1. a single Mo adatom on Co(0001) with Ir in a quarter of its top layer: RPBE (remark: functionals disagree on its spin; the added element's arrangement is assumed) d$_{min}$(adatom–Co) at the lowest-energy adsorption site 2.23 Å, height h at the preferred adsorption site, above the top atom of the clean surface 1.67 Å, net Bader charge at the lowest-energy adsorption site 0.51 e, abs(m$_{s}$) of the adatom from Hirshfeld partitioning, lowest-energy adsorption site 0.84 μ_B